Calculated properties

NiAg₂Rb₃F₉ (space group P3̄m1, #164)
functional: r2SCAN+U
volume: 15.4 Å³/atom

ordered Ba₀.₁₂₅Sr₀.₈₇₅FeO₃ (space group Pm3̄m, #221)
functional: r2SCAN+U
volume: 11.5 Å³/atom

Zr₄AuC₂Bi (space group P6̄m2, #187)
functional: r²SCAN
volume: 17.9 Å³/atom

Li4Dy3YS8 (space group R-3m)
functional: r²SCAN
volume: 20.4 Å³/atom